{"compound": "hexagonal lanthanum sesquioxide", "system": "complex formed by a N-on-O substitution and an Y-on-La substitution, charge 0, spin 1/2, on the O site with 6 La at a mean 2.73 Å, about Cs symmetry, nucleus: La with 6 O at 2.36 to 2.72 Å and 1 N at 2.71 Å, 2.71 Å from the atom with the most spin, mean of 2 alike", "method": "PBEsol on HSE06 geometries", "remark": "the isotropic part lacks core polarization", "¹³⁹La Fermi contact hyperfine coupling [MHz]": 10.6, "anisotropic ¹³⁹La hyperfine coupling constant b (A∥ = a + 2b) [MHz]": 16.1}